First-principles data

We ran r2SCAN+rVV10 on the band of the symmetric Rh-Si stretch of SiH bonded to Cl and two Rh (mixed with the Si-Cl stretch of Cl bonded to Rh and Si; one mode per cell) at the reacting site before the step SiH2Cl* → SiH2* + Cl* (earlier: SiH2Cl2 dissociates at its bond to Cl) on uncovered (111) face of rhodium (slab model with a cell area of 1.0 nm²) (remark: such values missed their lab check in r2SCAN+rVV10) and found that its harmonic frequency is 439 1/cm and its harmonic frequency with H replaced by D is 418 1/cm. When the band of the symmetric Si-F stretch of F bonded to Mo and Si (one mode per cell) at the reacting site before the step F* + SiF3* → SiF4 (earlier: SiF4 dissociates at its bond to F) on uncovered (110) face of molybdenum (slab model with a cell area of 1.1 nm²) is calculated with r2SCAN+rVV10 (remark: such values missed their lab check in r2SCAN+rVV10), the harmonic frequency is 678 1/cm. When the band of the symmetric C-H stretch of CH3 bonded to Si (3 modes per cell) at the reacting site before the step O-SiMe3* + MoO2Cl2 → O-MoO2Cl* + SiMe3Cl (earlier: SiMe3(NMe2) binds at O-H and loses NMe2 as HNMe2) on α-cristobalite SiO2(101) with 4.9 single silanols per nm² (1.6 nm² cell) is calculated with rev-vdW-DF2 (remark: such values missed their lab check in r2SCAN+rVV10), the harmonic freq. (intensity-weighted avg.) is 2931 1/cm. When aluminum replacing gallium next to boron replacing gallium in wurtzite GaN (P6<sub>3</sub>mc) (charge +1, Cs symmetry, local vibrational mode: the 4th highest of 10 found about its light atoms, mostly of atoms other than the defect's B and Al, in a phonon gap) is calculated with r²SCAN (remark: its lab check passed, but had no case like this; further local modes may be missing), the harmonic vibrational frequency is 483 1/cm and the harmonic wavenumber after ¹⁴N → ¹⁵N isotope substitution at an N site 1.53 Å from the defect B atom is 474 1/cm. We ran PBEsol on the band of the antisymmetric C-H stretch of CH3 bonded to Si (6 modes per cell) at the reacting site after the step N-H* + SiMe3(NMe2) → N-SiMe3* + HNMe2 on aminated monoclinic HfO<sub>2</sub>(001) with 3.8 bridging NH<sub>2</sub> and 3.8 bridging OH per nm² (slab model with a cell area of 1.1 nm²) (remark: such values missed their lab check in r2SCAN+rVV10; the product may have lower forms) and found that its harmonic freq. (intensity-weighted avg.) is 3031 1/cm. When beryllium replacing indium next to a phosphorus antisite on the indium site in zinc blende InP (F-43m) (charge +1, Cs symmetry, local vibrational mode: the 2nd highest of 14 found about its light atoms) is calculated with RPBE at r2SCAN's lattice (remark: further local modes may be missing; the cell may be too small), the harmonic mode frequency ω (64-site supercell, Brillouin zone sampled at one point) is 474 1/cm. We ran RPBE at r2SCAN's lattice on arsenic replacing tellurium next to phosphorus replacing tellurium in zinc blende CdTe (charge +1, Cs symmetry, local vibrational mode: the 2nd highest of 4) and found that its harmonic mode frequency ω (64-site supercell, Brillouin zone sampled at one point) is 283 1/cm. When Cl on S's site next to interstitial H in 2H-WS2 (P63/mmc) (2H polytype, at the measured lattice, charge -1, Cs symmetry, local vibrational mode: the highest of 5, mainly a stretch of W-H) is calculated with HSE06, the harmonic vibrational frequency is 1315 1/cm. We ran r2SCAN+rVV10 on a gain peak (mostly the antisymmetric B-H stretch of BH2 bonded to two Ge) in the infrared difference spectrum (after less before, reacting groups only, field normal to the surface, 20 cm-1 line width) of the step B2H6(g) → BH3* + BH3(g) (at two bonded surface atoms (bare Ge and bare Ge)) on H-terminated Si(110) (apart from the reaction site) (slab model with a cell area of 1.3 nm²) (remark: the product may have lower forms) and found that its harmonic frequency is 2658 1/cm. When the band of the skeletal bend at N bonded to two C and two Ru (mixed with the antisymmetric Ru-N stretch of N bonded to two C and two Ru; the lower in wavenumber of 2 such; one mode per cell) at the reacting site after the step SiMe3(NMe2) → SiMe3* + NMe2* on Ru(0001) with 0.25 ML of O in hcp hollows, (2×2) (slab model with a cell area of 1.0 nm²) is calculated with r2SCAN+rVV10 (remark: such values missed their lab check in r2SCAN+rVV10; the product may have lower forms), the harmonic frequency is 436 1/cm and the harmonic frequency with H replaced by D is 392 1/cm. We ran HSE06 at r2SCAN's lattice on Be on Ga's site next to Ga on As's site in zinc-blende GaAs (F-43m) (charge -1, C3v symmetry, local vibrational mode: the 2nd highest of 2) (remark: may lie within the host's longitudinal optical band) and found that its harmonic mode frequency ω (64-site supercell, Brillouin zone sampled at one point) is 303 1/cm. When the band of the N-N stretch of NH2 bonded to N (one mode per cell) at the reacting site after the step N-MoF5* + N2H4 → N-MoF4(NHNH2)* + HF (earlier: MoF6 binds at N-H and loses F as HF; one surface proton had also moved) on β-phase Si<sub>3</sub>N<sub>4</sub> (0001) surface with areal densities of 6.0 NH<sub>2</sub>/nm² and 6.0 NH/nm² (slab model with a cell area of 1.5 nm²) is calculated with PBEsol (remark: such values missed their lab check in r2SCAN+rVV10; the product may have lower forms), the harmonic frequency is 1215 1/cm.